AM05+U run on CaPbTi2O6 in Pmm2 (remark: doubtful: it relaxed to a cell whose proportions differ from the given one's by over 8%) finished: hole effective mass (harmonic mean over directions) = 1.010 m₀
LDA+U run on GeTiO4 in P-3m1, P-3m1 order with 25% unlike pairs finished: computed electronic band gap = 2.88 eV
PET-OMat-S (machine-learned potential) run on TaNb2CN2 in Imm2 finished: average volume per atom = 11.2 Å³/atom
PET-OMat-S (machine-learned potential) run on Ca3Y3Sn2 in Pmmm finished: average volume per atom = 29.9 Å³/atom
GGA-PBEsol run on SrCu2PbSe4 in Ama2, no. 40 finished: ΔHf = -0.63 eV atom⁻¹
GGA-PBEsol run on SbGa2P2As in Imm2, no. 44, -3% (100) biaxial strain finished: electronic DOS in a window of about ±0.2 eV centered on the Fermi energy = 0.189 states/eV per atom
r²SCAN run on TiPt2S2Se4, 2D sheet, uniaxial strain of +1% parallel to the shortest primitive vector finished: hole effective mass (harmonic mean over directions) = 0.371 m₀, elastic strain energy = 0.838 meV atom⁻¹, uniaxial stress as force per unit width (positive for tension) = 0.790 N/m
DFT-LDA run on BaHg2P2 in I4/mmm, no. 139 finished: electronic DOS in a window of about ±0.2 eV centered on the Fermi energy = 0.370 states/eV per atom
r2SCAN+rVV10 run on Na4IrO4 in I4/m, no. 87 finished: computed electronic band gap = 0.00 eV
GGA-PBE run on ordered AlP0.75As0.25 in P-4m2, no. 115, +1.5% (001) biaxial strain finished: average volume per atom = 21.8 Å³/atom
r²SCAN run on ordered Sn0.5Si0.5C in P63mc, no. 186 finished: me* = 0.35 m₀
rev-vdW-DF2 run on Sn2Ge2SSe3 in Pm finished: hole effective mass (harmonic mean over directions) = 0.235 m₀
r²SCAN run on ordered Cd0.75Zn0.25S in Cm, no. 8, -2.4% strain applied along the [100] axis finished: length of lattice vector a = 14.70 Å, unit cell dimension b = 4.091 Å, lattice constant c = 7.054 Å, ρ = 4.646 g/cm3, mean nearest-neighbor separation = 2.434 Å, shortest Cd–neighbor distance in the first coordination shell = 2.503 Å
GGA-PBE run on ordered Ta1.5Nb0.5O5 in Pmm2, no. 25 finished: hole effective mass (harmonic mean over directions) = 1.901 m₀
GGA-PBEsol run on PbSiGe2 in P3m1, no. 156, at 4.5 gigapascals finished: DOS at the Fermi level = 0.225 states/eV per atom, ⟨vF⟩ = 5.005 10⁵ m/s
GGA-PBE run on TiTaGe4 in F222, no. 22, -0.5% (100) biaxial strain finished: length of lattice vector a = 5.077 Å, unit cell dimension b = 8.655 Å, lattice constant c = 8.832 Å, ρ = 8.887 g/cm3, mean nearest-neighbor separation = 2.641 Å, shortest Ta–neighbor distance in the first coordination shell = 2.658 Å